compound; symmetry; system; functional; remark; result
ZrN; Fm3̄m; Bi diffusion via vacancies, substituting for Zr, as a complex with a vacant Zr site; PBEsol on r2SCAN geometries; not checked against measurements; vacancy–solute binding energy, positive for attraction 0.31 eV
gaseous CF3OCHF2; -; name: difluoromethyl trifluoromethyl ether; binary-encounter-Bethe (BEB) theory on G0W0 levels//ωB97X-D3(BJ); not checked against measurements; electron energy at which the ionization cross section peaks 118 eV
reaction of SiF₄ with (CH₃)₂NNH₂ to form SiF₃NHN(CH₃)₂ and HF in the gas phase; -; -; ωB97M-V//ωB97X-D3(BJ); this method missed its lab check on activation energies; enthalpy of activation at 298 K (singlet pathway, from separated reactants) 98.4 kJ/mol
initially bare Au(100), after adsorbing 11.9 Cl per nm²; -; removal of one surface atom as AuCl(g), 1.34 nm² cell; rev-vdW-DF2//r2SCAN+rVV10; "not checked against measurements; a rebuilt layer, which a real surface needn't reach; an upper bound"; energy cost of removal at the easiest site found, with any ligands abstracted from the surface 2.26 eV
baddeleyite-type HfO₂; -; Sn-Ta pair (Sn_Hf–Ta_Hf), charge 0, spin 1/2, about C1 symmetry, nucleus: O with 3 Hf at 2.10 to 2.21 Å and 1 Sn at 2.36 Å, 2.36 Å from the atom with the most spin; HSE; this charge is never the stable one; site-projected net spin of p character (PAW sphere) 0.034 electrons
the reactant complex of the gas-phase protolysis MoH2Cp2 + CH3CH(CH3)OH → MoH(CH3CH(CH3)O)Cp2 + H2; -; singlet; PW6B95-D3(BJ)//ωB97X-D3(BJ); not checked against measurements; relative enthalpy ΔH at 298 K (isolated reactants taken as zero) -30.0 kJ/mol
InAlP₂ (P-4m2) with Ge replacing 3.12% of the P atoms, i.e. 6.8×10²⁰ Ge atoms per cm³; -; chemically ordered alloy, periodic neutral impurities, r2SCAN lattice of the undoped host, spin-orbit coupling neglected; LAK on r2SCAN geometries; "not checked against measurements; other states lie between the host-like edges"; calculated HOMO–LUMO gap of the doped supercell over the sampled k-points 0.502 eV
product complex of the gas-phase ligand exchange Ru(acac)2(CO)2 + Al(CH3)2Cl → Ru(acac)Cl(CO)2 + Al(acac)(CH3)2; -; "singlet; acac: acetylacetonate"; r2SCAN-D4//ωB97X-D3(BJ); not checked against measurements; relative enthalpy ΔH at 298 K (isolated reactants taken as zero) -102.4 kJ/mol
Si(110), with one H on each top Si atom; -; etch step (*Si)(*SiH)2SiH + Cl2(g) → (*Si)(*SiH)SiHCl + *SiHCl (Cl2 breaking the Si-Si chain bond), 1.25 nm² cell; RPBE//r2SCAN+rVV10; not checked against measurements; "E_rxn (product minus isolated reactants) -1.07 eV; ΔEr for the best of the sites examined (separated reactants to product) -1.55 eV"
the reaction CHOH* → CH* + OH* on Al/Ru-terminated RuAl(110); -; -; RPBE//rev-vdW-DF2; not checked against measurements; ΔE_rxn (species adsorbed separately) -1.01 eV
initially bare 4H-SiC(11-20), after adsorbing 14.9 H per nm²; -; reaction H(g) → H(surface), 1.07 nm² cell; HSE06//r2SCAN+rVV10; r2SCAN+rVV10 missed its lab check on metals; avg. reaction energy, zero to current coverage -3.57 eV
the gas-phase protolysis MoF5 + HCOOH → Mo(HCOO)F4 + HF; -; -; PW6B95-D3(BJ)//ωB97X-D3(BJ); the same calculation in ωB97M-V missed its lab check on transition metals' reaction enthalpies; molar reaction enthalpy ΔrH at T = 298 K -20.3 kJ/mol
gas-phase dissociative electron attachment e⁻ + Y(OH)(OEt)2 → Y(OH)(OEt) + OEt⁻; -; -; ωB97M-V//ωB97X-D3(BJ); not checked against measurements; Eth (thermochemical, 0 K) 3.20 eV
Si dangling bond back-bonded to three C atoms near the interface of SiO₂ on the polar faces of 4H-SiC (model 3); -; 0.6 Å into the 4H-SiC from interface 1, the Si face, (0001), of 4H-SiC against SiO2, total charge 0, reaction: Si• + H2 → Si-H + H; RPBE; "one path at one site in one model; the same calculation in HSE06 missed its lab check"; reaction energy at infinite separation of reactants and products 0.88 eV
H-terminated Si₀.₅Ge₀.₅(100)-(2×1), one H per dimer atom, with added O at 0.8 nm⁻²; -; recoil ejection of SiHO from the surface, kick along the outward normal to the group SiHO as a whole with ligands that it shared with its neighbours, which has 1 Si-Si, 1 Si-Ge and 1 O-Si bonds to the surface and whose Si lies 1.38 Å below the highest atom, 1.22 nm² cell at 0 K; r²SCAN; -; "length of its Si-Si bond to the surface (before the kick) 2.34 Å; length of the Si-Ge bond anchoring it to the surface prior to recoil 2.45 Å; length of the O-Si bond anchoring it to the surface prior to recoil 1.65 Å; d(Si-H) within the group, prior to the kick 1.49 Å; d(Si-O) within the group, prior to the kick 1.65 Å; net Bader charge on the group before the kick -0.72 e"
Cl_ad on the S-terminated surface of free-standing monolayer WSSe (Janus 2H); -; -; r2SCAN+rVV10; -; charge state with the lowest formation energy at midgap EF 0.00 e
amorphous phase of In-Ga-Zn-O with 5:1:3 cation stoichiometry; -; "H atom (neighbours In at 1.81 Å (which has 4 O), In at 1.90 Å (5 O); nearest O at 2.51 and 2.59 Å) at interstitial H (charge -1; as H on metal; nearest metals In at 1.8 Å, In at 1.9 Å, Zn at 2.7 Å, Zn at 3.4 Å and In at 3.4 Å)"; LAK on r2SCAN geometries; "such values missed their lab check, which had only other elements; a learned potential made the glass; usually not the lowest form at this charge; includes a lasting rearrangement of the glass"; "quadrupolar coupling C_Q(²H) 0.074 MHz; asymmetry parameter of the nuclear quadrupole interaction 0.13"
(011̄2) surface of GaF₃ with one extra GaF₃ unit; -; ligand transfer F* + Si(CH3)4 → CH3* + SiF(CH3)3, which hands CH3 to the added Ga atom (originally bonded to 6 F), lateral cell area of 2.01 nm²; r2SCAN+rVV10; "this method missed its lab check on barriers; a higher saddle may lie on the way; a surface atom is also pulled from its site; the barrier may be largely the molecule's release from another site; the saddle covers only part of the step; the saddle may be that of another motion"; "barrier height measured from the adsorbed state 1.38 eV; apparent activation barrier relative to the separated reactants 0.31 eV; reverse activation energy from the adsorbed products 2.43 eV"
rutile SnO2; P42/mnm; Sb on Sn's site next to a vacancy of Sn, charge -2, spin 1/2, about C1 symmetry, nucleus: Sb with 6 O at 1.88 to 2.07 Å, part of the defect, 5.11 Å from the atom with the most spin; DD-PBE0 on HSE06 geometries; not fully relaxed; site spin magnetisation (Voronoi-cell integration) 0.000 electrons
the reaction MoF6* → MoF5* + F* on Si-terminated tetragonal MoSi2(112) precovered with 7.3 H per nm²; -; 1.24 nm² cell; harmonic transition-state theory on RPBE//rev-vdW-DF2; "the surface itself rearranges; the layer rearranges into a higher form than its reference, and a lower one may exist; any barrier to entering the layer is left out; the saddle is mainly another motion than the bond's breaking; may be too fast, as any rise to the separated fragments isn't counted"; log10 of the reactive sticking coefficient at 300 °C, neglecting site blocking by the layer 0.0
reaction Ti(CH2)* → Ti* + CH2* on Si/Ti-terminated C54-TiSi2(131) (axes a < b < c); -; -; harmonic transition-state theory on RPBE//rev-vdW-DF2; -; "decadic logarithm of the forward rate coefficient in s⁻¹ at 200 °C 8.6; decadic logarithm of the forward rate coefficient in s⁻¹ at 300 °C 9.4; decadic logarithm of the forward rate coefficient in s⁻¹ at 400 °C 10.0; lg(k_rev/s⁻¹) at 300 °C, site-normalised, unit coverages 8.7"
breaking of the Si-Ge bond in a cluster model of SiGe, Si(OH)₂F-GeH₃, on reaction with HF in the aqueous phase; -; associative pathway, 3 additional explicit waters, etchant concentration 1 mol/L; ωB97M-V/C-PCM//B3LYP-D4; this method missed its lab check; "ΔG(separated reactants → reactant complex) at 25 °C 27.0 kJ/mol; Gibbs free energy of the first transition state (Si-F bond formation and 2 H transfers) relative to the separated reactants at 25 °C 42.5 kJ/mol; Gibbs free energy of the first intermediate (adduct) relative to the separated reactants at 25 °C 29.7 kJ/mol; Gibbs free energy of TS2 (Si–Ge bond cleavage) relative to the separated reactants at 25 °C 67.3 kJ/mol; Gibbs free energy change at 25 °C from the separated reactants to the second intermediate, with the bond broken and a new group bonded to the central atom 54.1 kJ/mol; relative Gibbs energy of the post-reaction complex (25 °C, separated reactants as zero) -96.7 kJ/mol"
(101)-oriented alpha-cristobalite SiO₂ with 4.9 Q3 Si-OH surface sites per nm²; -; "band of the O-H stretch of hydrogen-bonded OH bonded to Si (the lower in wavenumber of 2 such; one mode per cell) at the reacting site before the step O-Ru(C5H5)(CO)2* + H2O → O-Ru(OH)(CO)2* + CpH (earlier: RuCpEt(CO)2 binds at O-H and loses Et as C2H6), lateral cell size 1.6 nm²"; GGA-PBEsol; not checked against measurements; integrated IR absorption intensity per cell, polarised along the surface normal 35 km/mol
initial complex formed between WOF₄ and CH₃CH₂OH in the gas phase before protolytic cleavage to WO(CH₃CH₂O)F₃ and HF; -; multiplicity = 1; ωB97X-D3(BJ); -; "S − S(separated reactants) at 298 K and 1 bar -155.3 J/(mol K); net charge of the first reactant fragment from Hirshfeld population analysis -0.22 e"